Simulation summary

LDA run on Mg2LaZnP3 (space group P63/mmc), As substituting for P (3-fold site), 1 in 18 (remark: doubtful: it includes the strain energy of another functional's geometry) finished: energy of substitution = 0.13 eV
HSE06 run on TiCu3S4 (space group P-43m), Cl substituting for S, 1 in 16 finished: energy of substitution = -1.42 eV
PET-OMat-S (machine-learned potential) run on Mn3Si4 (space group I4/mmm), Ge_Si defect (next to 8 Mn and 6 Si), 1 in 20 finished: energy of substitution = 0.97 eV
SevenNet-l3i5 (machine-learned potential) run on CHf3Sb (space group Cmcm), Cl_C defect, 1 in 6 finished: energy of substitution = 0.86 eV